First-principles data

| Crystal | Space group | Case | Method | Remark | Result | experimental value |
|---|---|---|---|---|---|---|
| ZnSc8Hf3Zr4N16 | R3m | - | r2SCAN, from the optical spectrum | - | plasma frequency ω$_p$ of the free electrons 4.74 eV | - |
| 3R-GaSe | - | - | r2SCAN with independent particles and HSE06's gap | - | spread of the absorption onset energy E$_{onset}$ between polarisations 1.38 eV; ion-clamped dielectric constant within the independent-particle approximation (IPA) 7.32; maximum theoretical power conversion efficiency (PCE) of a solar absorber layer 500 nm thick 17.5 %; α(589 nm) 1.05 per μm | GaSe (phase not stated): electronic permittivity = 7.443 (high frequency) |
| CaC2 | P63/mmc | - | HSE06+D3 | - | calculated energy gap 2.97 eV | - |
| PaOsSb | F-43m | - | r²SCAN | - | bulk elastic modulus 154 GPa | - |
| La$_4$Nb$_4$W$_5$O$_{27}$ | P4/mmm, tetragonal | wavelength: 633, thickness: 10 | r2SCAN, from the optical spectrum | - | plasma frequency ω$_p$ of the free electrons 3.25 eV | - |
| VTcN4H4 | Pmma | - | r²SCAN | - | bulk elastic modulus 66 GPa | - |
| BaCa(O$_2$)$_2$ | P$\bar{1}$, triclinic | - | an optimally tuned hybrid (PBE-based) | - | short-range HFX fraction α$_{SR}$ (tuned) 35.9 %; spread Ω of the Wannier function used in the optimal tuning 1.78 Å² | - |
| Be$_3$As$_2$ | P4$_2$/nmc, tetragonal | temperature: 300 | r²SCAN | - | lattice thermal conductivity along the most conductive direction at room temperature (BTE, r2SCAN) 13.59 W/(m K); isotopically pure average lattice thermal conductivity at room temperature (r2SCAN, BTE) 11.81 W/(m K); four-phonon contribution to the total scattering rate of heat-carrying phonons at room temperature (BTE, r2SCAN) 13.7 %; thermal-conductivity-weighted median phonon mean free path at room temperature from r2SCAN BTE calculations 40.7 nm; κ$_{lat}$ along the a axis at room temperature from the phonon Boltzmann equation in r2SCAN 13.59 W/(m K); κ$_{ph}$(300 K) parallel to b from the Peierls–Boltzmann equation at the r²SCAN level 13.59 W/(m K) | - |
| Pb$_2$DyTaO$_6$ | P2$_1$/c, monoclinic | - | r²SCAN | with spin-orbit coupling | formation energy with respect to competing phases 51 meV per atom | - |
| Rb6ZnTl6Sn6 | R-3 | temperature: 300 | Boltzmann equation in the hybrid HSE06 | - | mean frequency-normalised phonon linewidth at room temperature from HSE06 Boltzmann transport 8.13 % | - |
| GaGe$_2$SbTe$_6$ | P1, triclinic | - | r2SCAN+rVV10 | - | volume per atom 33.5 Å³ per atom | - |
| AgCuWTe$_4$ | I222, orthorhombic | - | r²SCAN | - | enthalpy of formation -0.06 eV per atom | - |